{"formula": "As2Nb3P2Ta", "sg": "Pmm2, orthorhombic", "xc": "r²SCAN", "volume [Å³ per atom]": 16.7}